Simulation summary

When triclinic Co2B2O5 (P-1) is calculated with r²SCAN+U, the mean Co Bader volume is 9.4 Å^3, the mean B Bader volume is 1.5 Å^3 and the mean O Bader volume is 13.2 Å^3. We ran r²SCAN+rVV10 on cubic Sr3MgO (Pm-3m) and found that its shortest Sr–O bond length is 2.64 Å and its shortest Sr–Mg bond length is 3.74 Å. We ran r2SCAN meta-GGA on LaAu11Ga (C2/m) and found that its CIE 1976 lightness is 82, its color coordinate a* is 0.00, its CIELAB b* (+ yellow, − blue) is 10 and its C* is 10. We ran r²SCAN+U shifted to the HSE06 gap on triclinic Mn3Ti3Sb2O16 (P1) and found that its theoretical E_onset − Eg is 0.11 eV, its absorption threshold for vertical transitions at α = 10 μm⁻¹ is 3.92 eV, its direct-transition absorption coefficient α(589 nm) is 0.00 per μm and its ideal solar cell efficiency for a 0.5 μm thick absorber with direct absorption only is 14.2 %. We ran r²SCAN+rVV10 shifted to the HSE06 gap on monoclinic Cs2Tl2IrO4 (C2/m) and found that its static refractive index n(0) is 2.35, its high-frequency dielectric constant is 5.50, its index of refraction n for 589 nm light is 2.81, its long-wavelength Δn is 0.483, its double refraction for 589 nm light is 0.947 and its absorption threshold for vertical transitions at α = 1 μm⁻¹ is 1.93 eV. When orthorhombic Ca3Pd4In4 (Immm) is calculated with r2SCAN meta-GGA, the formation energy is -0.71 eV/atom. When monoclinic MgMnAu2O6 (C2/c) is calculated with r²SCAN+U, the paramagnetic Curie temperature θp is -21 K. We ran r2SCAN meta-GGA on tetragonal Ca4MgAg (P4/mmm) and found that its ⟨q_Bader⟩(Ca) is 1.10 e, its ⟨q_Bader⟩(Mg) is -2.29 e and its ⟨q_Bader⟩(Ag) is -2.11 e. We ran r²SCAN+U+rVV10 on Mn2TeI8 (C2/m) and found that its shortest Mn–I bond length is 2.63 Å and its shortest Te–I bond length is 2.98 Å. When Ba7Mn(BO3)6 (R-3) is calculated with r²SCAN+U shifted to the HSE06 gap, the static refractive index n(0) is 1.84, the high-frequency dielectric constant is 3.39, the index of refraction n for 589 nm light is 1.91, the long-wavelength Δn is 0.028, the double refraction for 589 nm light is 0.046 and the Abbe number Vd is 12. We ran r2SCAN meta-GGA on tetragonal V2NiRh5 (I4/mmm) and found that its ε2^inter(3 eV) is 23 and its ε2^inter(5 eV) is 6.0. When monoclinic NaAg2I3 (Cc) is calculated with r²SCAN+rVV10, the shortest Ag–I bond length is 2.82 Å and the shortest Na–I bond length is 3.01 Å. We ran r2SCAN meta-GGA on tetragonal Ta4NiIr (I422) and found that its average interband dielectric loss factor ε″ over the 800–2500 nm band is 48. When orthorhombic Er4Ni13C4 (Cmmm) is calculated with r2SCAN meta-GGA, the formation energy is -0.37 eV/atom. When cubic Ca2BiO4 (Fd-3m) is calculated with r2SCAN meta-GGA, the shortest Bi–O bond length is 2.14 Å and the shortest Ca–O bond length is 2.35 Å. We ran r²SCAN shifted to the HSE06 gap + spin-orbit coupling on hexagonal BePo (P6_3mc) and found that its theoretical E_onset − Eg is 0.35 eV, its absorption threshold for vertical transitions at α = 10 μm⁻¹ is 2.96 eV, its direct-transition absorption coefficient α(589 nm) is 2.2 per μm and its ideal solar cell efficiency for a 0.5 μm thick absorber with direct absorption only is 20.2 %. When monoclinic Ag5Sb (C2/m) is calculated with r2SCAN meta-GGA, the cell volume per atom is 18.7 Å^3/atom. We ran HSE06 hybrid DFT on rhombohedral Na4OsH6 (R-3c) and found that its theoretical energy band gap is 3.32 eV. When C16H6O8Pb2 (C2/m) is calculated with r²SCAN+rVV10, the theoretical SOC-corrected minimum direct gap is 2.62 eV. We ran r2SCAN meta-GGA on monoclinic BaAu2In5 (C2/m) and found that its real permittivity ε′ at 633 nm is -16 and its ε2 at 633 nm is 27. We ran r2SCAN meta-GGA on La2Pd3Si2 (C2/m) and found that its hyperbolic spectral bandwidth Δ(ħω) is 0.00 eV and its average interband dielectric loss factor ε″ over the 800–2500 nm band is 26. We ran r2SCAN meta-GGA on monoclinic RaCaGdBiO6 (C2/c) and found that its formation energy is -2.54 eV/atom. We ran r2SCAN meta-GGA on Sc8CoPt2 (C2/m) and found that its plasma energy ħω_p is 1.72 eV, its rms electron group velocity at EF is 1.66 ×10⁵ m/s, its λ × ρ0 is 30.1 ×10⁻¹⁶ Ω m², its smallest intraband plasma frequency is 1.49 eV, its highest plasma frequency ωp in any direction is 1.84 eV and its ρ0λ along the best axis is 27.3 ×10⁻¹⁶ Ω m². We ran HSE06 hybrid DFT on trigonal PdIrSbO6 (P-31c) and found that its theoretical energy band gap is 0.00 eV.